formula, method, remark, result
"melt-quenched amorphous Te-S-Ge (38 at.% S and 9 at.% Ge, balance Te)", r²SCAN+rVV10, a learned potential made the glass, density (d) 4.535 g/cm^3; tensile modulus 17.763 GPa; mean coordination number (MCN) 2.304; mean nearest-neighbour bond distance 2.520 Å; formation energy 0.021 eV per atom
"melt-quenched amorphous ZrLaON (35.2 at.% Zr, 3.9 at.% La, 30.5 at.% O and 30.5 at.% N)", r²SCAN+rVV10, a learned potential made the glass, density (d) 5.671 g/cm^3; tensile modulus 138.234 GPa; cation coordination number (mean) 5.917; mean nearest-neighbour bond distance 2.203 Å; formation energy -2.629 eV per atom
"melt-quenched amorphous Se-Te-Ge-As (28 at.% Te, 22 at.% Ge and 19 at.% As, balance Se)", r²SCAN+rVV10, a learned potential made the glass, density (d) 4.821 g/cm^3; tensile modulus 20.646 GPa; mean coordination number (MCN) 2.640; mean nearest-neighbour bond distance 2.512 Å; formation energy -0.037 eV per atom
"melt-quenched amorphous SiLaAlON (22 at.% Si, 10.6 at.% La, 6.7 at.% Al, 42.5 at.% O and 18.2 at.% N)", a learned potential, -, mass per unit volume 3.935 g/cm^3; atomic number density 73.941 atoms/nm³; mean coordination number (CN) of cations 4.875
"melt-quenched amorphous Te-Sb-As (31 at.% Sb and 16 at.% As, balance Te)", r²SCAN+rVV10, a learned potential made the glass, density (d) 5.795 g/cm^3; tensile modulus 22.372 GPa; mean coordination number (MCN) 2.697; mean nearest-neighbour bond distance 2.823 Å; formation energy 0.039 eV per atom
"melt-quenched amorphous Se-Sb-Ga-Si (25 at.% Sb, 6 at.% Ga and 6 at.% Si, balance Se)", a learned potential, -, mass per unit volume 4.730 g/cm^3; atomic number density 33.098 atoms/nm³
melt-quenched amorphous silicon aluminum tantalum oxide (Si₀.₈₃Al₀.₁₂Ta₀.₀₅O₁.₉₆₅), a learned potential, -, mass per unit volume 2.452 g/cm^3; atomic number density 65.295 atoms/nm³; mean coordination number (CN) of cations 4.039
"melt-quenched amorphous Te-Si-S (31 at.% Si and 18 at.% S, balance Te)", r²SCAN+rVV10, a learned potential made the glass, density (d) 3.909 g/cm^3; tensile modulus 15.656 GPa; mean coordination number (MCN) 2.633; mean nearest-neighbour bond distance 2.444 Å; formation energy -0.147 eV per atom
amorphous Ge13Ga9Te78, a learned potential, -, mass per unit volume 5.405 g/cm^3; atomic number density 28.244 atoms/nm³; average CN 2.640
melt-quenched amorphous Zr-Si-O (cation ratio Zr:Si = 61:39), r²SCAN+rVV10, a learned potential made the glass, mass per unit volume 4.21 g/cm^3
"melt-quenched amorphous SiAlON (26.5 at.% Si, 13.6 at.% Al, 32.9 at.% O and 27 at.% N)", r²SCAN+rVV10, a learned potential made the glass, mass per unit volume 2.91 g/cm^3
"melt-quenched amorphous SiCaON (31.2 at.% Si, 6 at.% Ca, 51.5 at.% O and 11.3 at.% N)", r²SCAN+rVV10, a learned potential made the glass, mass per unit volume 2.55 g/cm^3